According to MS0, a sheet of Pt2PdSe6 [P-31m] (1 layer) has an E_vac − E_CBM of 4.43 eV.
At the HSEsol level, Vac_{Se} (q = 0) in a sheet of boron monoselenide (supercell size: 36 atoms) shows an E_vac − E_CBM of 3.80 eV.
According to r²SCAN, the monoclinic Rb2Te5 (110) surface [#12] (13.5 Å thick film) has an E_vac − E_CBM of 2.76 eV.
According to LDA, the orthorhombic CsUAuSe3 (110) surface [#63] (4.0 Å thick film) has an E_vac − E_CBM of 3.65 eV.